First-principles data

Nb6FeBi2 (P-62m), -4.5% biaxial strain in the (11-20) plane, other dimensions held by HSE06 → theoretical energy band gap 0.00 eV
Sr2CdSb2 (Cmc21) by HSE06 → theoretical energy band gap 1.13 eV